Fe₂MnPt in Pmm2, #25, under uniaxial strain of +3% in the [010] direction, other dimensions fixed by revTPSS => mean density of states in a window of roughly ±0.2 eV centred on EF 0.746 states/eV per atom, spin polarization ratio near the Fermi energy -47.02 %, maximum site-projected spin moment 3.509 μ_B
AuO₂Sb in P3m1, #156 by PBEsol => crystallographic density Dx 8.951 g/cc, mean distance to the closest neighbouring atom 2.129 Å, lattice parameter a 3.831 Å, c 5.118 Å, ⟨dNN⟩ (O site, 4-fold coordination) 2.273 Å
gamma-Ge₃N₄ by r²SCAN => average volume per atom 9.9 Å3/atom
Ruddlesden-Popper O₄Sr₂Ti in I4/mmm, #139 by PBEsol => softest optical mode frequency at q = 0 (negative if unstable) 114.1 cm⁻¹
GaInO₃ in P6₃/mmc, #194, lattice fixed to that of ScInO₃ by PBE => mean distance to the closest neighbouring atom 2.088 Å, ⟨dNN⟩ (Ga site, 5-fold coordination) 2.031 Å
CGeSiSn in Cm, #8 by PET-OMat-S (machine-learned potential) => average volume per atom 18.5 Å3/atom
PbS₅Sn₄ in I4/mmm, #139, ε_[001] = -1%, uniaxial by PBEsol => average transverse strain 0.094 %
ordered SnS₀.₅Te₀.₅ in Pm, #6, lattice fixed to that of Ge₂STe by LDA => mean density of states in a window of roughly ±0.2 eV centred on EF 0.166 states/eV per atom, average band velocity magnitude at EF 5.097 10⁵ m/s
ordered Hf₀.₂₅Zr₀.₇₅O₂ in Pmmm, #47, lattice fixed to that of HfTi₃O₈ by LAK (remark: doubtful) => me* 0.72 m_e
MgO₃Si in R32, #155, ε_[11̄00] = -1.2%, uniaxial by MACE-MPA-0+D3(BJ) (machine-learned potential) => E(ε) − E(0) 1.208 meV atom⁻¹, uniaxial stress (+ tensile, − compressive) -3.725 GPa
ordered Ge₀.₇₅Sn₀.₂₅ in P6̄m2, #187 by r²SCAN (remark: doubtful) => average band velocity magnitude at EF 12.31 10⁵ m/s
CoAl3 in R-3m by EAM (force field) (remark: doubtful: it relaxed to a cell whose proportions differ from the given one's by over 8%) => average volume per atom 15.2 Å3/atom